First-principles data

Task: estimate the PBEsol result for B-steps, running along a close-packed direction with triangular microfacets, on the (111) surface of cubic nickel (Ni) [Fm-3m, No. 225] (unreconstructed, one layer high, from the vicinal (221) surface with terraces 7.1 Å wide, for the Ni atom with 11 neighbours within 2.94 Å).
Answer: outward displacement from the bulk site (normal to the vicinal surface) 0.03 Å, mean change in its bond lengths from the bulk -0.3 %, centre of its occupied d states (relative to the Fermi level) -2.02 eV and atomic magnetic moment 0.62 μB

Task: estimate the PBEsol result for the step running along the [0001] direction on the (10-10) facet of hexagonal cobalt (Co) [P6_3/mmc, No. 194] (unreconstructed, terrace ending in a close pair of planes, one layer high, from the vicinal (4-1-30) surface with terraces 8.6 Å wide, second lowest-energy edge termination in PBEsol, whose least coordinated atom is Co with 5 neighbours, mean over the Co atoms with 10 neighbours within 2.92 Å).
Answer: outward displacement from the bulk site (normal to the vicinal surface) 0.02 Å, mean change in its bond lengths from the bulk -0.3 %, centre of its occupied d states (relative to the Fermi level) -2.12 eV and atomic magnetic moment 1.67 μB

Q: What does PBEsol give for the close-packed A-type step (square microfacet) on the Ti-terminated (111) surface of cubic titanium mononitride (TiN) [Fm-3m, No. 225] (unreconstructed, one layer high, from the vicinal (112) surface with terraces 6.9 Å wide, second lowest-energy edge termination in PBEsol at midway chemical potentials, whose least coordinated atom is Ti with 3 neighbours, with 0.33 more N atoms per period than the crystal and its terraces would have, mean over the Ti atoms with 3 neighbours within 2.53 Å)?
A: The outward displacement from the bulk site (normal to the vicinal surface) is -0.15 Å, the mean change in its bond lengths from the bulk is -4.9 % and the centre of its occupied d states (relative to the Fermi level) is -2.65 eV.

Q: What does r2SCAN give for the (110) surface of SnO2 [P42/mnm] (rutile-type structure, 16.8 Å slab, relaxed in the 1×1 cell, cut between atomic planes 0.75 Å apart, with O outermost on both sides, for the O atom 1.19 Å below the outermost atom)?
A: The outward displacement from the bulk site is 0.16 Å, the lateral displacement from the bulk site is 0.06 Å, the Bader charge is -1.25 e and the shortest O-Sn distance is 2.046 Å.

Task: estimate the r2SCAN result for the (10-11) face of hexagonal scandium (Sc) [P6_3/mmc, No. 194] (17.6 Å slab, relaxed in the 1×1 cell, cut between atomic planes 2.10 Å apart, for the Sc atom 2.35 Å below the outermost atom) (remark: a lower, probably false magnetic state was set aside).
Answer: outward displacement from the bulk site 0.02 Å, lateral displacement from the bulk site 0.01 Å and shortest Sc-Sc distance 3.143 Å

Task: estimate the r2SCAN result for the tetragonal CuAu(110) surface [P4/mmm, No. 123] (L10 structure, 17.1 Å slab, relaxed in the 1×1 cell, cut between atomic planes 1.42 Å apart, with Cu outermost on one side and Au on the other, on the side cut with Au outermost, for the Cu atom 1.37 Å below the outermost atom).
Answer: outward displacement from the bulk site 0.09 Å, lateral displacement from the bulk site 0.00 Å, Bader charge 0.38 e and shortest Cu-Au distance 2.668 Å

Q: What does PBEsol give for the step running along the [010] direction on the (100) facet of cubic tungsten (W) [Im-3m, No. 229] (unreconstructed, one layer high, from the vicinal (301) surface with terraces 4.7 Å wide, for the W atom with 11 neighbours within 3.28 Å)?
A: The outward displacement from the bulk site (normal to the vicinal surface) is 0.00 Å, the mean change in its bond lengths from the bulk is -0.8 % and the centre of its occupied d states (relative to the Fermi level) is -2.60 eV.

Q: What does r2SCAN give for the trigonal Pd2Al3(10-10) surface [P-3m1, No. 164] (D513 structure, 18.2 Å slab, relaxed in the 1×1 cell, cut between atomic planes 1.22 Å apart, with Al outermost on one side and Pd and Al on the other, on the side cut with Pd and Al outermost, for the Pd atom 1.06 Å below the outermost atom)?
A: The outward displacement from the bulk site is -0.01 Å, the lateral displacement from the bulk site is 0.03 Å, the Bader charge is -2.37 e and the shortest Pd-Al distance is 2.508 Å.

Q: What does PBEsol give for a kink in the [1-11]-oriented step on the (110) surface of cubic nickel monoaluminide (NiAl) [Pm-3m, No. 221] (unreconstructed, from the vicinal (6 5 -2) surface with kinks 8.3 Å apart and terraces 7.7 Å wide, the sort of kink that has 0.5 fewer Al atoms than the crystal and its terraces would have, for the Ni atom with 8 neighbours within 2.98 Å)?
A: The outward displacement from the bulk site (normal to the vicinal surface) is -0.22 Å, the mean change in its bond lengths from the bulk is -3.8 % and the centre of its occupied d states (relative to the Fermi level) is -1.78 eV.

Q: What does r2SCAN give for the (10-11) surface of Re [P63/mmc] (16.8 Å slab, relaxed in the 1×1 cell, cut between atomic planes 1.75 Å apart, for the Re atom 2.34 Å below the outermost atom) (remark: in r2SCAN the structure is unstable, or nearly so, even before it's strained)?
A: The outward displacement from the bulk site is 0.05 Å, the lateral displacement from the bulk site is 0.03 Å, the Bader charge is 0.08 e and the shortest Re-Re distance is 2.601 Å.

Task: estimate the r2SCAN result for the (100) face of tetragonal tantalum phosphide (TaP) [I4_1md, No. 109] (NbAs-type structure, 16.6 Å slab, relaxed in the 1×1 cell, a cut that shares one atomic plane's atoms between the two sides, with Ta and P outermost on both sides, on one of the slab's two faces, for the P atom 1.47 Å below the outermost atom) (remark: r2SCAN probably overstates the clean faces' magnetism; the clean faces are a reconstruction, which may need heat to form).
Answer: outward displacement from the bulk site 0.11 Å, lateral displacement from the bulk site 0.13 Å, Bader charge -1.10 e and shortest P-Ta distance 2.4 Å

Task: estimate the PBEsol result for the step running along the [1-10] direction on the (110) facet of molybdenum disilicide (MoSi2) (C11b structure, unreconstructed, one layer high, from the vicinal (3 3 -2) surface with terraces 11.7 Å wide, third lowest-energy edge termination in PBEsol at midway chemical potentials, whose least coordinated atom is Mo with 5 neighbours, with 1 fewer Si atom per period than the crystal and its terraces would have, for the Si atom with 9 neighbours within 3.13 Å).
Answer: outward displacement from the bulk site (normal to the vicinal surface) 0.12 Å and mean change in its bond lengths from the bulk 0.6 %